MoPt3 (Pmmn)
functional: vdW-DF
average DOS within approximately ±0.2 eV of the Fermi level: 0.777 states/eV per atom

V2MoSn (Ama2), +1.5% (010) biaxial strain
functional: r²SCAN
remark: doubtful: the average over energy may be far from the value at the Fermi level itself, and can even change the other way
average DOS within approximately ±0.2 eV of the Fermi level: 0.548 states/eV per atom

MoCoGaC (P-3m1)
functional: AM05
average DOS within approximately ±0.2 eV of the Fermi level: 0.428 states/eV per atom

Fe2WCSn (P4/mmm)
functional: r²SCAN+rVV10
average DOS within approximately ±0.2 eV of the Fermi level: 0.543 states/eV per atom
spin polarization near E_F: -68.63 %
maximum site-projected spin moment: 2.214 Bohr magnetons
orbital magnetic moment μ_L of the most magnetic species: 0.081 Bohr magnetons

MoRuCo (P63/mmc), +0.75% uniaxial strain along [1-100]
functional: LDA
average DOS within approximately ±0.2 eV of the Fermi level: 0.696 states/eV per atom

PtAu4Cu3 (Pmmm)
functional: HISS
average DOS within approximately ±0.2 eV of the Fermi level: 0.193 states/eV per atom

Ru2PtAl3 (P4/mmm), at 10 GPa
functional: WC
average DOS within approximately ±0.2 eV of the Fermi level: 0.461 states/eV per atom

ordered W0.25Mo0.75 (P2/m)
functional: SCAN
average DOS within approximately ±0.2 eV of the Fermi level: 0.516 states/eV per atom
mean Fermi speed: 7.915 10⁵ m/s

MgHf2B6 (P6/mmm), in the MgTi2B6 lattice
functional: r²SCAN
average DOS within approximately ±0.2 eV of the Fermi level: 0.136 states/eV per atom
Voigt–Reuss–Hill shear modulus: 277.6 GPa
E_VRH: 650.1 GPa
elastic stiffness coefficient c11: 723.2 GPa
elastic stiffness coefficient c12: 125.7 GPa
elastic stiffness coefficient c13: 166.0 GPa

LaYAl2 (P4/mmm)
functional: MS0
average DOS within approximately ±0.2 eV of the Fermi level: 0.352 states/eV per atom
mean Fermi speed: 4.998 10⁵ m/s

UBC (Cmcm), +2.4% biaxial strain in the (001) plane
functional: TM
average DOS within approximately ±0.2 eV of the Fermi level: 1.169 states/eV per atom
strain energy per atom: 19.52 meV per atom
mean in-plane stress σ_∥ (positive = tensile): 10.93 GPa

La2Co4InGa3 (P-4m2), uniaxial strain ε = +0.5% along [001]
functional: TASK
average DOS within approximately ±0.2 eV of the Fermi level: 0.563 states/eV per atom